With DFT (PBEsol), we obtain for a Ga2Pt2Ca(100) slab [I4/mmm, tetragonal] (8.2 Å thick) a density of states within about 0.2 eV of the Fermi energy of 0.443 states/eV per atom.

With DFT (PBEsol), we obtain for the (110) surface of Ta8Rh [I4/mmm] (13.6 Å film) a density of states within about 0.2 eV of the Fermi energy of 0.919 states/eV per atom.

Calculations on a neutral Ag-on-Sn antisite defect (site 1 of 2) in Sn4AgRu [Fmmm, orthorhombic] (calculated in a cell of 24 atoms) with r2SCAN meta-GGA yield an avg. 1NN radial relaxation around the defect (+ outward, − inward) of -0.032 Å and a maximum change in position of a host atom of 0.151 Å.

With PET-OMat-S (machine-learned potential), we obtain for CoFe8 [I4/mmm, tetragonal] a formation energy of -0.02 eV/atom.

Calculations on a C-on-B substitution in Pd6Ba2BAs [R-3m, rhombohedral] (1 out of 4) with HSE06 hybrid DFT yield a substitution energy of 1.71 eV.

Calculations on a Zr3YC2S2(11-20) slab [P3m1, trigonal] (6.9 Å thick) with HSE06 hybrid DFT (remark: doubtful: it includes the strain energy of another functional's geometry) yield an E_surf of 2.09 J/m^2.

With HSE03+SOC, we obtain for a PtCoW2(100) slab [I4/mmm, tetragonal] (9.4 Å thick) (remark: doubtful: it includes the strain energy of another functional's geometry) an E_surf of 3.39 J/m^2.

Calculations on a neutral Ni vacancy (next to 2 Mo and 10 Ni) in Ni8Mo [I4/mmm, tetragonal] (Mo-rich environment, 27 atoms per supercell) with DFT (PBEsol) yield a formation energy E_f of 1.70 eV.

With r2SCAN+D3(BJ)-ATM, we obtain for a neutral Zn vacancy (site 2 of 2) in Zn2ScSbO6 [R3, rhombohedral] (40-atom supercell, referenced to the pure elements) a formation energy E_f of 6.17 eV.

With r2SCAN meta-GGA, we obtain for a HgGeSe(100) slab [P21/m, monoclinic] (15.7 Å thick) (remark: doubtful: this method may have relaxed the cell to another structure than the given one) an ionization energy of 4.41 eV.

With PET-OMat-S (machine-learned potential), we obtain for a neutral La-on-Al antisite defect (site 1 of 3) in Al4Cu3AgLa2 [P-4m2, tetragonal] (30-atom supercell, referenced to the pure elements) a formation energy E_f of 1.57 eV.

With DFT (PBEsol), we obtain for Sn4ZnRh2 [R-3m, rhombohedral] a volume per atom of 20.5 Å^3/atom.

With HSE06 hybrid DFT, we obtain for the (11-20) surface of InGaTe [P3m1] (4.2 Å film) an ionization energy of 4.43 eV.

Calculations on a Zr-on-Ca substitution (20-fold site) in Au7Pd2Ca3 [C2/m, monoclinic] (1 out of 9) with r2SCAN meta-GGA yield a density of states within about 0.4 eV of the Fermi energy of 0.443 states/eV per atom.

Calculations on a Ru-on-In substitution in indium monobismuthide (InBi) [P4/nmm, tetragonal] (1 out of 16) with AM05 yield a density of states within about 0.4 eV of the Fermi energy of 0.455 states/eV per atom.

With r2SCAN meta-GGA, we obtain for F substituting for Cl in a sheet of OsO2Cl2 (1 in 8) a spin polarisation in the vicinity of the Fermi level of -13.77 %.

With r2SCAN meta-GGA, we obtain for the (100) surface of AcHO2 [P21] (8.5 Å film) an electron affinity χ of 1.11 eV.

Calculations on a neutral Zn vacancy (site 1 of 3) in ordered Cd0.5Zn0.5Se [C2, monoclinic] (36-atom supercell, referenced to the pure elements) with r2SCAN meta-GGA yield a formation energy E_f of 3.71 eV.

Calculations on a sheet of Sc2Se3 [R-3m] (3 layers) with rVV10 yield an electron affinity χ of 5.04 eV.

With DFT (PBEsol), we obtain for an As-on-Se substitution (site 1 of 2) in a sheet of ZrSe2I2 (1 out of 12) an electron affinity χ of 4.99 eV.

Calculations on TiSnZr2Te8 [C2/m, monoclinic] with HSE06+D3(BJ) (remark: doubtful: it includes the strain energy of another functional's geometry) yield a formation energy of -0.67 eV/atom.

Calculations on a Sn4CuAuNi2(10-10) slab [P-3m1, trigonal] (10.5 Å thick) with AM05 yield a work function φ of 4.16 eV.

With DFT (PBEsol), we obtain for a neutral Ag vacancy in SnAg2PdMg4 [R-3m, rhombohedral] (calculated in a cell of 32 atoms) a density of states within about 0.4 eV of the Fermi energy of 0.297 states/eV per atom.

With SevenNet-l3i5 (machine-learned potential), we obtain for TaVMo2S6Se2 [Pm] (remark: doubtful: it includes the strain energy of another functional's geometry) a formation energy of -0.85 eV/atom.